First-principles data

Calculations on V2AmCr2La3O12 in #3 with HSE06 yield a computed band gap of 1.95 eV.

With r²SCAN+U, we obtain for Ta2Ni4O9 in #165 a computed band gap of 3.57 eV.

With r²SCAN, we obtain for La3AlSi2 in Pnma a computed band gap of 0.00 eV.

Calculations on hexagonal Ge2Sb2Te5 with HSE06 yield a computed band gap of 0.53 eV. In experiments on it, the optical gap is 0.5 eV (hexagonal).

With HSE06, we obtain for V2Cr3CsSe8 in #12 a computed band gap of 0.40 eV.

Calculations on C24H20BNa in I-42m with HSE06 yield a computed band gap of 4.71 eV.

With HSE06, we obtain for Pb2Cu10O16Se4Cl7 in #8 a computed band gap of 2.59 eV.

With HSE06, we obtain for SrCuS2O8 in #2 a computed band gap of 4.10 eV.

Calculations on ScNaP2O7 in #14 with r²SCAN yield a computed band gap of 5.63 eV.

Calculations on CoTi4S8 in C2/m with HSE06 yield a computed band gap of 0.00 eV.

Calculations on Fe2Th2Si2C in #12 with HSE06 yield a computed band gap of 0.00 eV.

With HSE06, we obtain for Fr2RbCmF6 in #225 a computed band gap of 5.26 eV.

Calculations on Au4Pd4Zr in #139 with r²SCAN yield a computed band gap of 0.00 eV.

Calculations on VSnCs2Cl6 in #225 with r²SCAN+U+rVV10 yield a computed band gap of 2.64 eV.

With HSE06, we obtain for Cu2TaF8 in P-3m1 a computed band gap of 0.00 eV.

Calculations on NbSn2Cl8 in #12 with HSE06 yield a computed band gap of 1.55 eV.